- Cl-terminated Si(100)-(2×1), one Cl per dimer atom, etch step (*Si)2(*SiCl)SiCl + H(g) → (*Si)(*SiCl)SiHCl + *Si• (H• breaking the Si-Si back bond), 1.18 nm² cell: transition-state theory on RPBE//r²SCAN+rVV10 (remark: r2SCAN+rVV10 missed its lab check on barriers; semilocal DFT tends to lower or remove radicals' barriers; the saddle may be that of another motion) log10 of the rate per empty site in s⁻¹ for gas-phase reactant at 1 Torr crossing the barrier at 25 °C 2.4, log10 of the rate per empty site in s⁻¹ for gas-phase reactant at 1 Torr crossing the barrier at 250 °C 3.7, log10 of the rate per empty site in s⁻¹ for gas-phase reactant at 1 Torr crossing the barrier at 600 °C 4.4
- SiO$_{2}$(101) (α-cristobalite, 4.9 Cl/nm²), etch step (*O)SiCl3 + HF(g) → *OH + SiCl3F(g) (HF breaking the last Si-O back bond; once the site has reacted with 2 HCl), 1.63 nm² cell: transition-state theory on HSE06-D3(BJ)//r²SCAN+rVV10 with a CCSD(T) cluster correction (remark: r2SCAN+rVV10 missed its lab check on barriers) log10 reaction rate (s⁻¹ per free site, from gas, 1 Torr, 25 °C) -10.5, log10 reaction rate (s⁻¹ per free site, from gas, 1 Torr, 250 °C) -5.1, log10 reaction rate (s⁻¹ per free site, from gas, 1 Torr, 600 °C) -2.1, decadic logarithm of the barrier-crossing rate constant in s⁻¹ from the adsorbed state at 25 °C -2.9
- H-terminated Ge(110) (one H per surface Ge atom), etch step (*Ge)(*GeH)2GeCl + H2O(g) → (*Ge)(*GeH)GeCl(OH) + *GeH2 (H2O breaking the Ge-Ge chain bond), 1.36 nm² cell: transition-state theory on HSE06-D3(BJ)//r²SCAN+rVV10 with a ωB97M-V cluster correction (remark: r2SCAN+rVV10 missed its lab check on barriers) log10 reaction rate (s⁻¹ per free site, from gas, 1 Torr, 25 °C) -37.3, log10 reaction rate (s⁻¹ per free site, from gas, 1 Torr, 250 °C) -20.2, log10 reaction rate (s⁻¹ per free site, from gas, 1 Torr, 600 °C) -11.0, decadic logarithm of the barrier-crossing rate constant in s⁻¹ from the adsorbed state at 25 °C -31.9, decadic logarithm of the barrier-crossing rate constant in s⁻¹ from the adsorbed state at 250 °C -13.7